{"compound": "AlN", "system": "nitrogen monovacancy (VN), charge +2, spin 1/2, about C3v symmetry, nucleus: Al with 4 N at 1.88 to 1.89 Å, 3.14 Å from the atom with the most spin", "method": "PBEsol on HSE06 geometries", "e²qQ/h of ²⁷Al [MHz]": -0.61, "Voronoi spin population of the atom [electrons]": 0.006}
{"compound": "sapphire (Al2O3)", "system": "phosphorus substituting for aluminum (PAl), charge -1, spin 1/2, about C3 symmetry, nucleus: Al with 6 O at 1.87 to 1.98 Å, 3.18 Å from the atom with the most spin", "method": "PBEsol on HSE06 geometries", "e²qQ/h of ²⁷Al [MHz]": 2.23, "Voronoi spin population of the atom [electrons]": 0.011}